Computed values

ZnH2C4O4 (space group C2/c) | r²SCAN | bulk elastic modulus: 16 GPa
Y2ZrP3 (space group I4/mmm) | r²SCAN | bulk elastic modulus: 105 GPa
cubic manganese rhodium telluride (MnRhTe) (space group F-43m, no. 216) | r²SCAN | bulk elastic modulus: 115 GPa
ErNi4Au (space group F-43m) | r²SCAN | bulk elastic modulus: 167 GPa
tetragonal La-Ir-Pt-Ga compound La2Ir3PtGa4 (space group P-4m2, no. 115) | r²SCAN | bulk elastic modulus: 142 GPa
tetragonal Ta-Nb-Ru compound Ta6NbRu (space group I4/mmm, no. 139) | r²SCAN | bulk elastic modulus: 216 GPa
tetragonal Fe-Rh-Zn compound FeRh3Zn2 (space group P4/mmm, no. 123) | r²SCAN | bulk elastic modulus: 203 GPa
hexagonal Hf-Fe-Sn compound HfFeSn (space group P-62m, no. 189) | r²SCAN | bulk elastic modulus: 124 GPa
IrSbSe4 (space group C2/m) | r²SCAN+rVV10 | bulk elastic modulus: 40 GPa
Ba2Ca3Pd2 (space group C2/m) | r²SCAN | bulk elastic modulus: 20 GPa
monoclinic Ba-Ir compound Ba5Ir2 (space group C2/c, no. 15) | r²SCAN | bulk elastic modulus: 21 GPa
cubic Gd-Cr-Al compound GdCr2Al20 (space group Fd-3m, no. 227) | r²SCAN | bulk elastic modulus: 92 GPa
MgTi2MnIr2Al2 (space group P-4m2) | r²SCAN | bulk elastic modulus: 163 GPa
orthorhombic copper indium hafnium sulfide (CuInHfS4) (space group Imma, no. 74) | r²SCAN | bulk elastic modulus: 82 GPa
MgMnTe2 (space group P-4m2) | r²SCAN+rVV10 | bulk elastic modulus: 40 GPa
C13H13F3O2 (space group P-1) | r²SCAN+rVV10 | bulk elastic modulus: 12 GPa